Computed values

Compound	System	Functional	Remark	Core-level Hf 4f7/2 binding-energy shift (relative to the substrate's own line) [eV]
hydroxylated m-HfO2(-111) with terminal and bridging OH coverages of 2.3 and 2.3 nm⁻²	surface Hf atom (bonded to 6 O, and to N of the adsorbate; 1.6 Å below the adsorbate-free surface's top heavy atom) beside the adsorbed product of the step O-Ta(NMe2)4* + H2O → O-Ta(NMe2)3(OH)* + HNMe2 (earlier: Ta(NMe2)5 binds at O-H and loses NMe2 as HNMe2), adsorption density 0.76 nm⁻²	PBEsol ΔSCF on r2SCAN+rVV10 geometries	its lab check passed, but had no case like this; the product may have lower forms; less sure for a transition metal in a compound	-0.10